formula; case; functional; remark; result
OH-terminated amorphous HfO2 (6.7 OH nm⁻²); "reaction O-[C6H11]* + MoCl5 → O-MoCl4* + [C6H11]Cl at a full inhibitor layer of 3-hexyne (bound by hexyne + H* → C6H11*; 2.5 per nm²), 1.19 nm² periodic slab, gas held at 10 Pa"; transition-state theory on rev-vdW-DF2//r2SCAN+rVV10; "not checked against measurements; an unconfirmed saddle; one patch of a glass that a learned potential made; the adsorbed precursor is ionized, so this holds only at about one per cell; with estimated vibrations"; log10 of the rate constant from the adsorbed state in s⁻¹ at 400 °C 2.3
amorphous Si3N4 with 4.3 NH2 and 4.3 NH per nm²; "reaction N-H* + HfCl4 → N-HfCl3* + HCl at a full inhibitor layer of 1,2-ethanedithiol (bound by ethanedithiol + NH2* → C2H5S2* + NH3; 3.4 per nm²), 1.16 nm² cell, gas at 10 Pa"; transition-state theory on rev-vdW-DF2//r2SCAN+rVV10; "not checked against measurements; from a constrained structure, not a true saddle; its edge-sharing tetrahedra may be unusually reactive; one patch of a glass that a learned potential made; the reference layer relaxed to a lower form; the slab has a lower form; with estimated vibrations"; log10 of the rate constant from the adsorbed state in s⁻¹ at 250 °C -6.1
dried a-SiO2 substrate with strained Si exposed at the surface and free OH at 1.4 groups/nm²; reaction Mo(CO)6 → MoC6O6* (in which the surface's Si-O bond parts), 1.45 nm² periodic slab, gas held at 10 Pa; transition-state theory on ωB97M-V//r2SCAN+rVV10; "r2SCAN+rVV10 missed its lab check on sticking probabilities; one patch of a glass that a learned potential made; the slab has a lower form; with estimated vibrations"; log10 of the rate constant from the adsorbed state in s⁻¹ at 250 °C -2.0
OH-terminated amorphous Al2O3 (7.2 OH nm⁻²); reaction CF3C2H4SH → C3H4F3S* + H* (by S-H scission), 1.11 nm² periodic slab, gas held at 10 Pa; transition-state theory on optB88-vdW//r2SCAN+rVV10; "r2SCAN+rVV10 missed its lab check on sticking probabilities; a lower path may exist; one patch of a glass that a learned potential made; the slab has a lower form; with estimated vibrations"; log10 of the rate constant from the adsorbed state in s⁻¹ at 250 °C 3.1